We ran r²SCAN on amorphous lanthanum aluminum oxynitride (La<sub>0.51</sub>Al<sub>0.49</sub>O<sub>1.245</sub>N<sub>0.17</sub>) (remark: a learned potential made the glass) and found that its ε(0) is 17.4.
When amorphous In59Sn26Hf15 oxide is calculated with r²SCAN with HSE06's shift (remark: a learned potential made the glass), the real part of the refractive index at 633 nm is 2.094.
When amorphous Zr65Ti21La14 oxide is calculated with r²SCAN with HSE06's shift (remark: a learned potential made the glass), the computed Tauc-plot optical bandgap is 4.55 eV and the real part of the refractive index at 633 nm is 2.210.
We ran r²SCAN+rVV10 on amorphous C45Si39H16 at 2.368 g/cm³ (remark: a learned potential made the glass) and found that its Young's modulus (Y) is 195 GPa, its avg. bond length is 1.907 Å, its E<sub>form</sub> is 0.143 eV per atom and its pressure P is -7.6 GPa.